Calculated properties

1. P4mm BaTiO3(001) ferroelectric capacitor with SrO-terminated SrRuO3(001) top and bottom electrodes in short circuit, abrupt interfaces, cubic perovskite SrRuO3 strained to match a single-domain, TiO2-terminated film of 17 cation planes, biaxial film strain -0.6%, planes numbered from the film face carrying negative bound charge: r2SCAN+rVV10 (remark: not checked against measurements) cation–anion polar displacement along the film normal in cation plane 1 0.11 Å, cation–anion polar displacement along the film normal in cation plane 2 0.09 Å, cation–anion polar displacement along the film normal in cation plane 3 0.10 Å, cation–anion polar displacement along the film normal in cation plane 4 0.09 Å, cation–anion polar displacement along the film normal in cation plane 5 0.11 Å, cation–anion polar displacement along the film normal in cation plane 6 0.08 Å
2. short-circuited Pt(001)/BaTiO3(001)/Pt(001) capacitor with a tetragonal P4mm film, 25 cation planes thick, ending in TiO2, fcc Pt strained to fit the film, abrupt single-domain model, planes counted from the interface that the polarization points away from: r2SCAN+rVV10 (remark: not checked against measurements) cation–anion polar displacement along the film normal in cation plane 1 0.03 Å, cation–anion polar displacement along the film normal in cation plane 2 0.11 Å, cation–anion polar displacement along the film normal in cation plane 3 0.12 Å, cation–anion polar displacement along the film normal in cation plane 4 0.10 Å, cation–anion polar displacement along the film normal in cation plane 5 0.12 Å, cation–anion polar displacement along the film normal in cation plane 6 0.10 Å